Simulation summary

| Formula | Space group | System | Method | Remark | Result |
|---|---|---|---|---|---|
| thortveitite-type scandium pyrogermanate | - | Re on the Ge site (Re_Ge), 1 in every 6 substituted | ωB97X | - | calculated gap between filled and empty levels 7.343 eV; net spin moment of the cell 1 μB; largest spin moment on one atom 0.873 μB |
| In8P5Sb3 | P1 | As on the Sb site (As_Sb) (site 1 of 3), 1 in every 6 substituted | HSEsol | - | calculated gap between filled and empty levels 0.000 eV |
| In5AlAsSb5 | Cm | neutral In-on-Sb antisite (site 4 of 5), 36-atom cell | r²SCAN | - | calculated gap between filled and empty levels 0.000 eV |
| In2Sb2S3Te3 | R3m | Zn substituting for In (next to 6 S), 12.5% Zn | LDA | - | calculated gap between filled and empty levels 0.000 eV |
| PdRb3F5 | P4/mbm | O on the F site (O_F) (next to 4 Rb), 1 in every 20 substituted | HSE06 | - | calculated gap between filled and empty levels 2.999 eV; net spin moment of the cell 1 μB; largest spin moment on one atom 0.743 μB |
| Ge3Si | Pm | neutral missing Si atom (V_Si) (site 3 of 4), 64-atom host supercell | r²SCAN | - | calculated gap between filled and empty levels 0.000 eV |
| AlIn3As4 | Pm | - | WC | - | calculated gap between filled and empty levels 0.046 eV |
| hexagonal WSi2 | P6222 | Y substituting for W, 1 in 9 | BEEF-vdW | - | calculated gap between filled and empty levels 0.000 eV |
| 4H-zinc(II) sulfide | - | Bi on the S site (Bi_S) (site 2 of 2), 1 in every 16 substituted | DD-r2SCANH | - | calculated gap between filled and empty levels 0.000 eV |
| TlAgCs2F6 | Fm-3m | - | HSE06 | - | calculated gap between filled and empty levels 2.256 eV |
| AgInTe2 | I-42d | - | LDA | - | calculated gap between filled and empty levels 0.036 eV |
| CuAg2PSe4 | I-4 | Ge on the P site (Ge_P), 1 in every 5 substituted | HSE06 | - | calculated gap between filled and empty levels 0.000 eV |
| TaHfS2Se2 | - | 2D form | HSE06 | doubtful: a missing or small moment may come from starting with too little spin, or none | calculated gap between filled and empty levels 0.000 eV |
| chalcopyrite silver gallium diselenide | - | Cu on the Ga site (Cu_Ga), 1 in every 8 substituted | HSE06 | - | calculated gap between filled and empty levels 0.000 eV |
| MnMoWV | F-43m | Ti on the vanadium site (Ti_V), 1 in every 8 substituted | mBEEF | doubtful: the moment doesn't fit the electron count, so bands are partly filled on this k-mesh | calculated gap between filled and empty levels 0.000 eV |
| Sc6Al6SiN11 | Cm | - | optB88-vdW | - | calculated gap between filled and empty levels 0.000 eV |